GeSb2S4, two-dimensional crystal | HSE06@PBE | calculated minimum direct energy gap 0.872 eV